First-principles data

Q: What does DFT (PBEsol) give for S substituting for Ti at the (011) twin boundary in C54 TiSi2 (one solute atom per 1.13 nm², with a the shortest axis and c the longest) (remark: not checked against measurements)?
A: The segregation energy from a substitutional site in bulk TiSi2 (negative if bound) (most stable site) is -0.76 eV.